First-principles data

[LAK on r²SCAN geometries] amorphous InGaZnO4 with a low mass density of 5.53 g cm⁻³, Ga atom (with a share of the trapped electrons; neighbours O at 1.87, 1.90 and 1.92 Å; nearest metal In at 2.64 Å; 1.58 Å from the defect) at an O vacancy (charge 0; the missing O was bonded to 1 In and 2 Ga; nearest metals Ga at 1.6 Å, In at 1.7 Å, Ga at 2.5 Å, Zn at 3.0 Å and Ga at 3.5 Å) (remark: such values missed their lab check; a learned potential made the glass): ⁷¹Ga quadrupole coupling C_Q (eQV_zz/h) = -16.5 MHz, asymmetry η_Q of the quadrupole coupling tensor = 0.70
[RPBE//r²SCAN+rVV10] bare Mo(110), reaction C4H10O3P* → C4H9* + HO3P* at a full inhibitor layer of butylphosphonic acid (bound by BuPO3H2 → PC4H10O3* + ½ H2; 5.9 per nm²), 1.54 nm² cell (remark: r2SCAN+rVV10 missed its lab check on layers' densities and losses; a structure isn't fully relaxed; other bonds change too; the products may lie far above their lowest places): reaction energy with products adsorbed = 5.59 eV
[PBE0-D3(BJ)/SMD//B3LYP-D4] reaction H2O2 + Si2H6 → H2O + SiH2(OH)(SiH3) in aqueous solution, undissociated solutes at 1 mol L⁻¹ in pure water, no explicit solvent molecules (remark: checked against only a few measurements): reaction free energy at 25 °C = -399.2 kJ/mol
[LC-ωPBE-D3(BJ)/SMD//B3LYP-D4] Si–N bond-breaking step in wet etching of silicon nitride by aqueous OH⁻ (Si(NH2)-NH at one corner of a Si4(NH)6 cage cluster, H at the others), 3 extra explicit H2O, [etchant] = 1 M, associative pathway (remark: this method missed its lab check): Gibbs energy change ΔG for forming the prereaction complex from the separated reactants at 25 °C = 31.1 kJ/mol, ΔG_TS1 relative to the sum of the isolated reactants (Si–O bond making, T = 25 °C) = 55.1 kJ/mol, G(adduct intermediate) − G(separated reactants) at 25 °C = 26.4 kJ/mol, free energy of the second transition state (Si–N bond breaking and hydrogen transfer) with respect to the isolated reactants at 25 °C = 35.4 kJ/mol, Gibbs free energy change from the separated reactants to the product complex at 25 °C = -86.5 kJ/mol
[CCSD(T)//ωB97X-D3(BJ)] dissociation of gaseous Mo(CO)2(N2) into Mo(CO)(N2) and CO (remark: not checked against measurements; some of this molecule's thresholds have a large triples correction; a ground state's spin is unsure): bond dissociation energy at 0 K = 2.29 eV
[B3LYP-D4/C-PCM with 12 explicit outer waters] aqueous [Ni(C6H15NO3)(H2O)2]²⁺ ion, octahedral, triplet, ligand bound by 3 alcohol OH and 1 amine N, protonated at coordinated alcohol O ×3; ligand, in any protonation state: triethanolamine: mean bond length from Ni to the ligand's alcohol OH = 2.108 Å, mean coordination bond length ⟨Ni–N(amine)⟩ = 2.099 Å, average nickel–water bond length = 2.091 Å, count of donated hydrogen bonds to outer-sphere water = 7, number of hydrogen bonds accepted from outer-sphere water molecules = 2
[transition-state theory on CCSD(T)//PBE0-D3(BJ)] the gas-phase reaction MoCl5 + NH3 → MoCl4(NH2) + HCl (remark: not checked against measurements; the barrier from the reactants' complex may be much higher): log10(k′/s⁻¹), with k′ the pseudo-first-order rate constant at 100 Pa co-reactant and 200 °C = 0.0, log10(k′/s⁻¹), with k′ the pseudo-first-order rate constant at 100 Pa co-reactant and 300 °C = 0.4, log10(k′/s⁻¹), with k′ the pseudo-first-order rate constant at 100 Pa co-reactant and 400 °C = 0.8
[DFT-r2SCAN] diffusion of the Sc vacancy along the coincidence interface of Al3Sc(111) with Ru(0001), 3:13 surface unit cells, twist angle 16.1°, in-plane strain in Ru of 2.7% and 2.7% (remark: this method missed its lab check; an idealized interface): [10-1] migration barrier = 2.06 eV, [-12-1] migration barrier = 2.06 eV, migration barrier along the easiest direction, referenced to bulk = -1.82 eV, migration barrier in the easiest direction minus the bulk's, plus the segregation energy = -2.62 eV
[DFT-r2SCAN] wurtzite AlN, native nitrogen interstitial neighboring a native nitrogen interstitial, most stable geometry for each charge state (remark: not checked against measurements): charge-state transition level (+/2+) referenced to the VBM = 1.58 eV, rate of change with pressure of E_T − E_V for the (+2/+1) level = -2 meV/GPa, pressure coefficient of E_C − ε(+2/+1) = 44 meV/GPa
[r²SCAN + Boltzmann transport with a constant mean free path] LaZn2 [Imma], relaxed using the r2SCAN functional, a the shortest axis and b the longest (remark: this method missed its lab check; the bands' parts of the mean Hall coefficient nearly cancel, so unequal scattering could change even its sign): Hall carrier density at 295 K from the absolute value of the average Hall coefficient = 6.95 ×10²² cm⁻³, Hall mobility per nanometre of carrier mean free path (T = 295 K) = 0.643 cm²/(V s)
[rev-vdW-DF2] dicobalt hexacarbonyl tert-butylacetylene adsorbed on bare Ir(111), coverage 0.63 per nm², intact (remark: at best metastable, as a reacted form is lower in r2SCAN+rVV10): shortest bond length between an C atom of the adsorbate and an Ir atom of the surface = 2.06 Å
[DFT-HSE06] diamond cubic Si [Fd-3m], interstitial Ir, net spin 0 μB at charge +1 and 1 μB at charge 0 (remark: the spin is unsure; such values missed their lab check): emission FWHM at 0 K for electron capture in charge state +1 = 0.09 eV, full width at half maximum of the emission band at 0 K for hole capture at charge 0 = 0.09 eV
[ωB97M-V//r²SCAN+rVV10] (10-10)-oriented LaCl3 surface, reaction La* + Cl* + CH4(g) → La(CH3)* + HCl(g) at a top La atom (originally bonded to 8 Cl), 1.96 nm² slab cell (remark: not checked against measurements): reaction energy for uptake of the ligand = 2.94 eV
[r²SCAN with HSE06 band edges] t-ZrO2, gallium at the zirconium position (remark: such peaks were too low in GaN; this method missed its lab check on levels): luminescence band maximum for radiative capture of an electron by the defect with charge 0 = 3.39 eV
[LC-ωPBE-D3(BJ)/SMD//B3LYP-D4] cleavage of the Si-N bond in Si(NH2)3-NH2 (a Si3N4 model cluster) by aqueous F⁻, 3 extra explicit H2O, [etchant] = 1 M, associative pathway (remark: this method missed its lab check; the change with temperature is unreliable; ωB97M-V's Si-N barriers are far below those from measured etch rates): lg(k/s⁻¹) per bond from Eyring theory at 80 °C and c(etchant) = 1 mol/L = -0.8
[harmonic transition-state theory on rev-vdW-DF2] surface reaction CoH(ads) → Co(ads) + H(ads) on Si-terminated CoSi2(111) (remark: this method missed its lab check on barriers): log10 of the forward rate constant in s⁻¹ at 200 °C = 11.3, log10 of the forward rate constant in s⁻¹ at 300 °C = 11.6, log10 of the forward rate constant in s⁻¹ at 400 °C = 11.9, log10 of the backward rate constant in site⁻¹ s⁻¹ at 300 °C and unit coverages = 11.0
[ωB97X-D3(BJ)] gaseous Ru(iPrCp)2⁺, doublet, cation of: bis(isopropylcyclopentadienyl)ruthenium: vibrational zero-point energy = 9.303 eV
[r²SCAN+rVV10] a-SiO2 surface, OH coverage 4.1 nm⁻², etch step (*O)3Si(OH) + HCl(g) → (*O)3SiCl + H2O(g) (HCl replacing OH), site with one Si atom initially bonded to four O atoms (1.59, 1.61, 1.64, 1.65 Å), 1.45 nm² surface cell (remark: one patch of a glass that a learned potential made; one site of one small amorphous model; the surface is metastable, as it has a lower form): d(Si–Cl) of the new bond in the product = 2.02 Å
[r²SCAN with semicore states] amorphous phase of In-Ga-Zn-O with 3:2:1 cation stoichiometry, O atom (bonded to 2 In, 1 Ga and 1 Zn at 1.90 to 2.20 Å), defect-free quenched configuration #2 (remark: such values missed their lab check; a learned potential made the glass): nuclear quadrupole coupling constant C_Q of ¹⁷O = 1.51 MHz
[r²SCAN+rVV10] bare Co(0001), MoCl5 adsorbed on a full inhibitor layer of acetylacetone (enol) (bound by Hacac → C5H7O2* + ½ H2; 2.7 per nm²), 1.47 nm² cell (remark: not checked against measurements; the adsorbed precursor is ionized, so this holds only at about one per cell; the inhibitors move aside, over an unknown barrier): molecular adsorption energy (negative if bound) = -2.09 eV
[r²SCAN+rVV10] a shorted capacitor of wurtzite Al0.67Sc0.33N (0001) between Zr-ended ZrB2(0001) electrodes, 8 cation planes thick, ordered alloy with zigzag chains of the rarer cation, AlB2-type ZrB2 strained to fit the film, abrupt single-domain model, planes counted from the interface that the polarization points away from (remark: not checked against measurements): layer-averaged cation Bader charge (cation layer 7) = 2.22 e, layer-averaged cation Bader charge (cation layer 8) = 1.48 e
[scalar-relativistic Hartree-Fock] free pair of neutral bromine and mercury atoms, lowest-energy state found, zero impact parameter, as a function of c.m. collision energy (remark: not checked against measurements): apsis of the collision at 1 eV = 2.105 Å, apsis of the collision at 3 eV = 1.959 Å, apsis of the collision at 10 eV = 1.731 Å, apsis of the collision at 30 eV = 1.481 Å, apsis of the collision at 100 eV = 1.196 Å, apsis of the collision at 300 eV = 0.953 Å
[B2GP-PLYP-D3(BJ)//ωB97X-D3(BJ)] dissociative electron ionisation of an isolated NO molecule into N⁺, neutral O and 2 outgoing electrons (remark: not checked against measurements): thermochemical onset at 0 K = 20.87 eV
[harmonic transition-state theory on RPBE//rev-vdW-DF2] H-transfer step from adsorbed AlH2Cl to the W(110) surface, AlH2Cl* → AlHCl* + H*: log10 of the forward rate constant in s⁻¹ at 200 °C = 12.8, log10 of the forward rate constant in s⁻¹ at 300 °C = 12.9, log10 of the forward rate constant in s⁻¹ at 400 °C = 12.9, log10 of the backward rate constant in site⁻¹ s⁻¹ at 300 °C and unit coverages = 11.2, log10 of the probability of reaction per surface impingement from the gas at 300 °C = 0.0